DFT results

[HSE06] monoclinic Cs2KRbTe6 in Cm, #8: average distance from Rb to its 8 nearest neighbors = 3.856 angstrom, average distance from K to its 8 nearest neighbors = 3.840 angstrom
[HSE06] orthorhombic CsRbSr2Cl6 in Cmmm, #65: average distance from Rb to its 8 nearest neighbors = 3.704 angstrom